Calculations on a Ga atom (neighbours O at 1.84, 1.84 and 1.86 Å; H at 1.67 and 1.93 Å; nearest metal In at 2.91 Å; 1.61 Å from the defect) at an O vacancy holding two H (charge 0; as two H on metals; the missing O was bonded to 1 In and 2 Ga; nearest metals Ga at 1.6 Å, Ga at 2.1 Å, In at 2.4 Å, Ga at 3.2 Å and Ga at 3.6 Å) in amorphous indium-gallium oxide (1:5 In:Ga) with r2SCAN meta-GGA (remark: such values missed their lab check; a learned potential made the glass) yield a ⁷¹Ga quadrupolar coupling constant C_Q of 31.4 MHz and an EFG tensor asymmetry of 0.17.